Simulation summary

formula; space group; functional; remark; formation energy per atom [eV/atom]; measured
Hf2Se8SnV; P3m1; MACE-MPA-0 (machine-learned potential); doubtful: it includes the strain energy of another functional's geometry; -0.89; -
Cs2Li2MgS4Zn; C222; DFT-r2SCAN; -; -1.48; -
CsKRb3F5; Cm; PET-MAD-S 1.6+D3(BJ) (machine-learned potential); -; -2.95; -
C2CaFe2La; Imma; DFT-PBEsol; -; -0.22; -
matlockite-type ClGdO; -; DFT-HSE06; -; -2.47; formation enthalpy -983.7 kJ/mol, or -3.398 eV/atom (tetragonal, 298 K)
CaHO2V; P4/mmm; RPA@r²SCAN; "not the ground state; doubtful"; -2.09; -
YTiSi; P4/nmm; DFT-r2SCAN; -; -0.73; -
As2Ir2SeTe; P2_1; TPSS; doubtful: it includes the strain energy of another functional's geometry; -0.40; -
HfIr2; Cmmm; DFT (LDA); -; -0.90; -
CdZnGeS4; I-4; DFT-r2SCAN; -; -0.70; -
O6Pb2Sn; C2/m; SevenNet-l3i5 (machine-learned potential); -; -1.05; -
Hf2TaC3; P-3m1; DFT (LDA); -; -0.95; -
CaF2Sr; R-3m; DFT-HSE06; -; -2.85; -
Fe3GaSb2; P6/mmm; BEEF-vdW; -; 0.07; -
GaIn3Mg2O8; R-3m; DFT-r2SCAN; -; -2.17; -
BaMg6N6Sr2; P-31m; vdW-DF-cx; doubtful: it includes the strain energy of another functional's geometry; -1.01; -
Al3In2N2Sb3; R3m; PET-OMat-S (machine-learned potential); -; 0.11; -
Al4NP3; R3m; PET-OMAD-S (machine-learned potential); -; -0.56; -
Al2RhRu; P4/mmm; rSCAN; doubtful: it includes the strain energy of another functional's geometry; -0.96; -
Au2CdSeSiTe3; Cm; SevenNet-l3i5 (machine-learned potential); -; -0.18; -
Ca2OSb2Zn2; P6_3/mmc; DFT-PBEsol; -; -1.09; -
AsBeGeP; Cc; PET-OMAD-S+D3(BJ) (machine-learned potential); -; -0.19; -
HfNiRu2Zr2; I4mm; SevenNet-l3i5 (machine-learned potential); -; -0.58; -
RbNa2As; Fm-3m; DFT (LDA); -; -0.45; -
Ag2MgSc3; P4/mmm; DFT (LDA); doubtful: it includes the strain energy of another functional's geometry; -0.20; -
Ag2AlInS2Se2; P1; DFT-HSE06; -; -0.69; -
Ga4Hf3ScTa4; I4mm; optB88-vdW; doubtful: it includes the strain energy of another functional's geometry; -0.32; -
Cd2Se2Te3Zn3; R3m; DFT-r2SCAN; -; -0.63; -
As2MoTa; Imm2; DFT-r2SCAN; -; -0.44; -
BaPt3Ga4; P4/mmm; DFT-PBEsol; -; -0.69; -
Al2CaCu4Hf; P-6m2; r²SCAN+SOC; -; -0.28; -
Ga2InMn2; Cmmm; BEEF-vdW; not the ground state; 0.09; -